crystal	space group	case	theory	remark	result
low quartz (silicon(IV) oxide)	-	C substitutional on Si complexed with interstitial Na, charge 0, spin 1/2, about C1 symmetry, nucleus: Si with 4 O at 1.60 to 1.65 Å, 2.65 Å from the atom with the most spin	DD-PBE0 on HSE06 geometries	the isotropic part lacks core polarization	²⁹Si Fermi contact term -16.6 MHz; axial component b of the ²⁹Si hyperfine tensor (A∥ = a + 2b) -1.94 MHz
O₂Si-back-bonded Si dangling bond near the SiO₂/Si(111) interface	-	1.4 Å into the amorphous SiO2 from interface 1, total charge 0, reaction: Si-H + H′2 → Si-H′ + HH′	RPBE	one path at one site in one model; the same calculation in HSE06 missed its lab check	forward activation energy 1.92 eV; backward barrier 1.92 eV; energy difference between final and initial states, E_f − E_i 0.00 eV
c-boron nitride	-	C substitutional on B, total spin moment of 0 μB in the +1 charge state and 1 μB in the 0 charge state	HSE06	one charge is never the lowest (negative U)	configuration-coordinate difference ΔQ between the q = +1 and q = 0 equilibrium geometries 1.64 amu^½ Å; maximum atomic displacement between charge states +1 and 0 0.31 Å
elementary step H₂* + Cl* ⟶ HCl* + H* on Cl-precovered Rh(211) at 5.6 Cl per nm²	-	surface cell area 1.07 nm²	harmonic transition-state theory on optB88-vdW//rev-vdW-DF2	the same calculation in rev-vdW-DF2 missed its lab check on clean surfaces' barriers	log10 of the forward rate constant in s⁻¹ at 200 °C, per site at unit coverages 4.7; log10 of the forward rate constant in s⁻¹ at 300 °C, per site at unit coverages 6.1; log10 of the forward rate constant in s⁻¹ at 400 °C, per site at unit coverages 7.1; log10(k_rev/s⁻¹) at 300 °C, per site at unit coverages 6.3
CCCHC(CF₂)O adsorbed on Al/Cu-terminated θ-CuAl₂ (101) slab	-	-	rev-vdW-DF2	-	adsorbate C–F bond length 1.33 Å
dissociation of adsorbed Si₂H₆ into adsorbed SiH₃SiH₂ and H on F-precovered Ir(211) (12.8 F atoms per nm²)	-	surface cell area 1.09 nm²	harmonic transition-state theory on rev-vdW-DF2	this method missed its lab check on clean surfaces' barriers; the layer rearranges into a higher form than its reference, and a lower one may exist; an adsorbate has partly split; an adsorbed state may be short-lived; the barrier may be too low, as DFT didn't follow the whole path; an earlier saddle may be higher	log10(k_rev/s⁻¹) at 300 °C, per site at unit coverages 1.6
hydroxylated (0001) face of La₂O₃ in the hexagonal phase with an areal density of 10.0 OH per nm²	-	band of the O-H stretch of OH bonded to two La (one mode per cell) at the reacting site after the step O-H* + MoO2Cl2 → O-MoO2Cl* + HCl, cell area 1.2 nm²	r2SCAN+rVV10	not checked against measurements; one of several forms of this termination; the product may have lower forms	surface-normal component of the infrared intensity per cell 12 km/mol
alpha-quartz GeO2	P3121	Mg on Ge's site, net spin 1 μB at charge +1 and 0 μB at charge 0	r2SCAN	it has rearranged away from the named sites; the same atoms are lower as another defect; such values missed their lab check	relaxation energy in charge state +1, from the equilibrium geometry of charge state 0 0.72 eV; dimensionless Huang–Rhys coupling constant S for the defect relaxing in charge state +1 from its charge 0 geometry 21; accepting-mode phonon energy ħΩ for charge state +1, along the +1/0 configuration coordinate 23 meV; relaxation energy in charge state 0, from the equilibrium geometry of charge state +1 0.86 eV; dimensionless Huang–Rhys coupling constant S for the defect relaxing in charge state 0 from its charge +1 geometry 26; accepting-mode phonon energy ħΩ for charge state 0, along the +1/0 configuration coordinate 24 meV
bare (-111) surface of monoclinic ZrO₂	-	C atom (bonded to 3 H and N; one of 4 alike) of intact adsorbed Zr(NEtMe)4, surface coverage 0.75 nm⁻²	HSE06 ΔSCF on r2SCAN+rVV10 geometries	not checked against measurements	C 1s CLS relative to gas-phase Zr(NEtMe)4 reference (C bonded to 3 H and N, mean over 4 atoms) -0.69 eV
bare Ru(0001)	-	band of the antisymmetric B-Cl stretch of Cl bonded to B and Ru (mixed with the Ru-B stretch of B bonded to two Cl and three Ru; one mode per cell) at the reacting site after the step BCl3 → BCl2* + Cl*, 1.0 nm² cell	PBEsol	not checked against measurements; the product may have lower forms	surface-normal component of the infrared intensity per cell 0.1 km/mol
TaTiN₂	I4₁/amd	vacancy-mediated migration of In, ordered compound, not a random alloy, X_N–V_N pair (X = migrating atom)	r2SCAN	-	Bader charge of In in the lowest-energy configuration -0.93 e; magnetic moment of In in the lowest-energy state 0 Bohr magnetons; ground-state relaxation volume 17.9 Å^3; shortest In–Ti interatomic distance in the most stable configuration 2.36 Å; shortest In–Ta interatomic distance in the most stable configuration 2.54 Å; shortest In–N interatomic distance in the most stable configuration 2.87 Å
amorphous In-Ga-Zn-O (In:Ga:Zn = 2:3:1)	-	O atom (bonded to 2 In and 1 Ga; 3.11 Å from the defect) at interstitial H (charge -1; as H on metal; nearest metals Zn at 1.7 Å, Zn at 2.0 Å, In at 2.4 Å, In at 2.8 Å and Ga at 3.6 Å)	HSE06 on r2SCAN geometries	such values missed their lab check; a learned potential made the glass; usually not the lowest form at this charge; includes a lasting rearrangement of the glass	¹⁷O quadrupole coupling C_Q (eQV_zz/h) 5.95 MHz